Computed values

At the GGA-PBEsol level, rhombohedral La₆IrO₁₂ in R3̄ ((0001)-plane biaxial strain: +3%) shows a magnetic moment per atom of 0.16 μ_B/atom.

According to HLE17, tetragonal NpNi₂Sn₂ in I4/mmm has a magnetic moment per atom of 0.00 μ_B/atom.

At the MVS level, trigonal HfVSn₂S₈ in P3m1 ((0001)-plane biaxial strain: +1%) shows a magnetic moment per atom of 0.08 μ_B/atom.

At the r²SCAN level, rhombohedral WMoRuCo₃ in R3m shows a magnetic moment per atom of 0.89 μ_B/atom.

According to r²SCAN, hexagonal MoCo₇ in P6̄m2 (remark: doubtful) has a magnetic moment per atom of 1.21 μ_B/atom.

According to HSE, MgV2O5 in Cmcm (+2.4% uniaxial strain along [001]) has a magnetic moment per atom of 0.25 μ_B/atom.

At the DFT-LDA level, triclinic C₆H₈Cl₆Cu₂N₄ in P1̄ ((001)-plane biaxial strain: -2.4%) (remark: not the ground state) shows a magnetic moment per atom of 0.01 μ_B/atom.

At the DFT-LDA level, tetragonal CoAg₂Cu₂ in I4/mmm ((001)-plane biaxial strain: +2%) shows a magnetic moment per atom of 0.26 μ_B/atom.

According to rVV10, rhombohedral CsOsF₆ in R3̄m (under uniaxial strain of +1% in the [11̄00] direction, other dimensions fixed) has a magnetic moment per atom of 0.38 μ_B/atom.

According to r²SCAN, FeNi9Pd2 in P4/mmm has a magnetic moment per atom of 0.86 μ_B/atom.

According to DFT-LDA, rhombohedral BaCrF₆ in R3̄m (AFM, alternating (101̄0) planes) has a magnetic moment per atom of 0.00 μ_B/atom.

According to GGA-PBEsol, orthorhombic Co₇Cu in Imm2 has a magnetic moment per atom of 1.38 μ_B/atom.

At the DFT-LDA level, cubic Ru₃Si in Fm3̄m shows a magnetic moment per atom of 0.22 μ_B/atom.

According to r²SCAN, Hf2Ir2Co2InZn in P-4m2 has a magnetic moment per atom of 0.24 μ_B/atom.

According to r²SCAN, triclinic CuSiF₆ in P1̄ (in the CuGeF₆ lattice) has a magnetic moment per atom of 0.12 μ_B/atom.

At the r2SCAN+SOC level, 1T-Gd₂CCl₂ shows a magnetic moment per atom of 2.79 μ_B/atom.

According to DFT-LDA, tetragonal TiCo₂Sn in P4/mmm (under biaxial strain of +1% in the (001) plane, other dimensions fixed) has a magnetic moment per atom of 0.34 μ_B/atom. In the lab, unstrained TiCo2Sn (L2_1 Heusler, Fm-3m) shows a saturation moment per atom of 0.5 μB.

At the HSE level, tetragonal IrFe₈ in I4/mmm (remark: doubtful: it relaxed to a cell whose proportions differ from the given one's by over 8%) shows a magnetic moment per atom of 2.78 μ_B/atom.

At the N12 level, rhombohedral Ca₂MnRh₃ in R3̄m shows a magnetic moment per atom of 0.00 μ_B/atom.

At the v2-sregTM level, cubic ordered Hf₀.₅Zr₀.₅Mn₂ in F4̄3m (uudd state) shows a magnetic moment per atom of 0.00 μ_B/atom.

According to GGA-PBEsol, cubic Ba₂TbSbO₆ in Fm3̄m has a magnetic moment per atom of 0.60 μ_B/atom.

According to HSE, tetragonal U₂RuGa₈ in P4/mmm (remark: not the ground state; doubtful) has a magnetic moment per atom of 0.49 μ_B/atom.

According to GGA-PBEsol, VMnGaC in P-6m2 has a magnetic moment per atom of 0.29 μ_B/atom.

According to MS1, cubic perovskite TlNiF₃ in Pm3̄m has a magnetic moment per atom of 0.00 μ_B/atom. Experimentally, TlNiF3 (6H, P63/mmc) has a saturation moment per atom of 0.084 μB (77 K).

At the BLYP level, cubic U₃As₄ in I4̄3d shows a magnetic moment per atom of 0.85 μ_B/atom. Measurements on it find a saturation moment per atom of 0.784 μB (Th3P4 type).

At the HSE level, rhombohedral CdMoF₆ in R3̄ shows a magnetic moment per atom of 0.25 μ_B/atom.

According to HSE, tetragonal MnIr₃ in I4/mmm (magnetic ordering: UUD) has a magnetic moment per atom of 0.33 μ_B/atom.

At the r²SCAN level, cubic VNi in Pm3̄m shows a magnetic moment per atom of 1.21 μ_B/atom.

At the r²SCAN level, trigonal CoAg₄Cu₃ in P3m1 ((101̄0)-plane biaxial strain: -1.5%) shows a magnetic moment per atom of 0.24 μ_B/atom.

At the r²SCAN level, orthorhombic FeCo₃Pd₃ in Imm2 (under 4 GPa) (remark: doubtful: it relaxed to a cell whose proportions differ from the given one's by over 8%) shows a magnetic moment per atom of 1.40 μ_B/atom.

According to HSE, monoclinic WCo₄Rh₄ in Cm has a magnetic moment per atom of 1.02 μ_B/atom.

According to HSE, Mn2Ir2Co2GaSi in P-4m2 (+1.5% biaxial strain in the (001) plane, other dimensions held) has a magnetic moment per atom of 1.27 μ_B/atom.